Crystal, Case, Functional, Remark, Result
"hydroxylated monoclinic HfO2(-111), with 2.3 terminal OH and 2.3 bridging OH per nm²", "band of the O-H stretch of hydrogen-bonded OH bonded to two Hf (one mode per cell) at the reacting site after the step O-H* + RuCp2 → O-Ru(C5H5)* + CpH, 1.3 nm² cell", r2SCAN+rVV10, not checked against measurements; the product may have lower forms, "infrared intensity (per cell, field normal to the surface) 20 km/mol"
clean Si(001)-2×1, "band of the symmetric B-H stretch of BH2 bonded to Si (one mode per cell) at the reacting site after the step BH3(g) → BH2* + H* (at the two atoms of one dimer (bare Si and bare Si)), 2.4 nm² cell", r2SCAN+rVV10, not checked against measurements; the product may have lower forms, "infrared intensity (per cell, field normal to the surface) 25 km/mol"
a-SiO₂ surface at a coverage of 4.1 OH/nm², "band of the symmetric C-H stretch of CH2 bonded to C and N (2 modes per cell) at the reacting site before the step O-H* + (O)2Hf(NEtMe)2* → (O)3Hf(NEtMe)* + HNEtMe (earlier: Hf(NEtMe)4 binds at O-H and loses NEtMe as HNEtMe, then the grafted group loses NEtMe as HNEtMe to another O-H), 1.5 nm² surface cell", PBEsol, "not checked against measurements; one small patch, and a learned potential made the glass", "infrared intensity (per cell, field normal to the surface) 52 km/mol"
β-Si3N4(0001) with 6.0 NH2 and 6.0 NH per nm², "band of the symmetric N-H stretch of hydrogen-bonded NH2 bonded to Hf and Si (one mode per cell) at the reacting site after the step N-H* + HfCl4 → N-HfCl3* + HCl, 1.5 nm² cell", PBEsol, "not checked against measurements; the product may have lower forms; rough, from few k-points", "infrared intensity (per cell, summed over both in-plane directions) 190 km/mol"
Ir(111) with no preadsorbed species, "band of the antisymmetric C-H stretch of CH3 bonded to Si (6 modes per cell) at the reacting site before the step SiMe3* → SiMe2* + Me* (earlier: SiMe3(NMe2) dissociates at its bond to NMe2), 1.0 nm² surface cell", PBEsol, not checked against measurements, "infrared intensity (per cell, field normal to the surface) 15 km/mol"
amorphous InGaZnO4 with 6.9 OH per nm², "band of the In-O stretch of OH bonded to Al and In (mixed with the bend of OH bonded to Al and In; the lower in wavenumber of 2 such; one mode per cell) at the reacting site before the step O-H* + O-AlMe2* → (O)2AlMe* + CH4 (earlier: AlMe3 monomer binds at O-H and loses Me as CH4), 1.2 nm² cell", r2SCAN+rVV10, "not checked against measurements; one small patch, and a learned potential made the glass; noisy force constants; less sure, as it couples to atoms that were held", "infrared intensity (per cell, field normal to the surface) 0.0 km/mol"
Ru(0001) with no preadsorbed species, "band of the C-H stretch of CH bonded to two C and N (2 modes per cell) at the reacting site after the step SiH3(NiPr2) → SiH3* + NiPr2*, 1.0 nm² surface cell", rev-vdW-DF2, not checked against measurements; the product may have lower forms, "infrared intensity (per cell, field normal to the surface) 34 km/mol"
bare Mo(110), "band of the wag of NH2 bonded to two Mo (mixed with the twist of NH2 bonded to two Mo; the higher in wavenumber of 2 such; one mode per cell) at the reacting site after the step N2H4 → NH2* + NH2* (N2H4 dissociates at its N-N bond), 1.1 nm² cell", rev-vdW-DF2, not checked against measurements; the product may have lower forms, "infrared intensity (per cell, field normal to the surface) 0.1 km/mol"